Simulation summary

PET-OMat-S (machine-learned potential) predicts that ZrV2Ge2 (zirconium vanadium germanide) (space group P4/mbm) has a heat of formation of -0.36 eV/atom.

GGA-PBEsol gives ordered Ta0.8Nb0.2 (space group I4/m) a V/N of 17.6 Å³ per atom.

r²SCAN gives an intermetallic AuAl(101) slab (space group I4/mcm) (10.5 Å film) a ⟨d_NN⟩ of 2.508 Å, a distance between the top and bottom atomic planes of the slab of 9.375 Å and a closest atom–atom distance of 2.472 Å.

GGA-PBEsol predicts that Sc substituting for Ca in CaCu2O3 (space group Pmmn) (1 in 8) has a density of states N(E) averaged over approximately E_F ± 0.4 eV of 0.299 states/eV per atom.

r²SCAN+SOC predicts that neutral antisite niobium on the antimony sublattice (NbSb) in GeNb2SiSb2 (space group P-4m2) (24-atom cell, from the pure elements) has a defect formation energy of 2.44 eV.

r²SCAN gives a gallium dopant on a carbon site (GaC) in Cs2MgFeC6N6 (space group Fm-3m) (1 in 12) a total spin moment m_s of the cell of 1 Bohr magnetons and a maximum atom-resolved spin moment of 0.605 Bohr magnetons.

HSE gives Bi substituting for S (site 2 of 3) in La3CuSiS7 (space group P63) (1 in 14) a computed largest E_g near the Fermi energy of 0.864 eV, a computed HOMO-LUMO energy gap ΔE_HL of 0.366 eV, a total spin moment m_s of the cell of 1 Bohr magnetons and a maximum atom-resolved spin moment of 0.314 Bohr magnetons.

r²SCAN predicts that a neutral Cs vacancy in Cs2ScCoBr6 (space group P-3m1) (30-atom cell) has a mean radial shift ⟨Δr⟩ of the defect's first neighbours (negative if inward) of 0.032 Å and a maximum host-atom displacement of 0.053 Å.

GGA-PBEsol predicts that the (010) surface of Ag5In2Sn2 (space group P-1) (15.2 Å film) has a density of states N(E) averaged over approximately E_F ± 0.2 eV of 0.325 states/eV per atom.

r²SCAN predicts that intermetallic U4ReOsAl6 (space group P-3m1) (remark: doubtful: the cell and its end members may not have kept one structure) has an excess enthalpy over a mechanical mixture of P63/mmc U2OsAl3 and P63/mmc U2ReAl3 of -0.033 meV atom⁻¹.

r²SCAN gives a tin dopant on a gallium site (SnGa) (site 1 of 5) in Ga5AlP3As3 (space group P3m1) (1 in 15) a computed largest E_g near the Fermi energy of 1.331 eV and a computed HOMO-LUMO energy gap ΔE_HL of 0.000 eV.

r²SCAN predicts that the (100) surface of TlNiO3 (space group Pnma) (5.3 Å film) has a specific surface energy of 1.04 J/m².

r²SCAN gives intermetallic Ti2ZnSn (space group I4/mmm) an a of 4.055 Å, a unit cell dimension c of 8.281 Å, a crystal density of 6.826 g/cm³, a ⟨d_NN⟩ of 2.867 Å and a closest atom–atom distance of 2.867 Å.

SevenNet-0 (machine-learned potential) gives VMoMnFeAl (space group R3m) a G_H of 38.24 GPa, an isotropic Young's modulus in the Voigt–Reuss–Hill (VRH) scheme of 106.6 GPa, an elastic tensor component C11 of 217.7 GPa, an elastic tensor component C12 of 137.0 GPa, an elastic tensor component C13 of 127.9 GPa and an elastic tensor component C33 of 287.8 GPa.

HSE predicts that Sc8In2Ga2ON11 (space group Cm) (remark: doubtful: the k-mesh, or the interpolation on it, may be too coarse) has a computed largest E_g near the Fermi energy of 1.973 eV.

r²SCAN+rVV10 gives FeAg3F7 (iron silver fluoride) (space group Cmmm) (remark: not the ground state) a density of states N(E) averaged over approximately E_F ± 0.4 eV of 0.357 states/eV per atom, a spin polarisation in the vicinity of the Fermi level of 56.97 % and a maximum atom-resolved spin moment of 4.128 Bohr magnetons.

GGA-PBEsol gives a zinc dopant on a copper site (ZnCu) in Rb2NaCuF6 (rubidium sodium copper fluoride) (space group Fm-3m) (1 in 4) (remark: doubtful: two programs disagree under PBEsol) a substitution energy of -1.20 eV.

WC gives fcc silver (remark: doubtful) a density of states N(E) averaged over approximately E_F ± 0.4 eV of 0.326 states/eV per atom.

r²SCAN predicts that a neutral Al vacancy in La2AlSi (space group Pmc21) (32-atom cell) has a density of states N(E) averaged over approximately E_F ± 0.4 eV of 0.879 states/eV per atom.

GGA-PBEsol predicts that Mg2Cd5HgTe8 (space group Cm) has a G_H of 13.40 GPa, an isotropic Young's modulus in the Voigt–Reuss–Hill (VRH) scheme of 36.15 GPa and a ν_H of 0.349.

r²SCAN gives a (110) slab of intermetallic VIrCuGa (about 10 Å thick) a work function of 4.66 eV.

r²SCAN predicts that the (010) facet of BaVSn2F8 (barium vanadium tin fluoride) (space group P-1) (11.0 Å film) has a specific surface energy of 0.14 J/m².

HSE gives a (110) slab of intermetallic Sr2MgAu (about 8 Å thick (on the ordered crystal's own axes), with Ag for the outermost Au) a work function of 2.57 eV.

r²SCAN predicts that Fe substituting for Ge in AgGeSiP3 (space group Cm) (25% Fe) (remark: doubtful) has a total spin moment m_s of the cell of 4.056 Bohr magnetons and a maximum atom-resolved spin moment of 3.228 Bohr magnetons.